Simulation summary

With HSE06, we obtain for cubic antiperovskite Ca3PN an assured hole complexity factor calculated with the HSE06 hybrid functional of 1.7, an assured DOS mass m_d* for holes from HSE06 of 0.64 m_0, a smallest HSE06 direct gap between the first and second conduction bands near the band edge (up to 5 eV) of 0 eV and a heavier-carrier mean m* from HSE06 of 0.45 m_0. Calculations on chalcopyrite ZnSiAs2 (carriers: holes) with a calculation of masses (PBEsol's bands fitted to HSE06's, with spin-orbit coupling) yield an assured hole complexity factor calculated with the HSE06 hybrid functional of 0.9 and a smallest HSE06 direct gap between the top two valence bands near the band edge of 0.06 eV. With a calculation of masses (PBEsol's bands fitted to HSE06's, with spin-orbit coupling), we obtain for hexagonal WO2 (space group P6_3/mmc, hexagonal) an assured hole complexity factor calculated with the HSE06 hybrid functional of 1.3 and an assured DOS mass m_d* for holes from HSE06 of 0.54 m_0. With HSE06, we obtain for tetragonal BaSrZnN2 (space group P4/mmm, tetragonal) (carriers: both) an assured hole complexity factor calculated with the HSE06 hybrid functional of 2, a smallest HSE06 direct gap between the top two valence bands near the band edge of 0.13 eV, a HSE06-calculated contrast of electron vs. hole directions of 32 and a heavier-carrier mean m* from HSE06 of 1.00 m_0.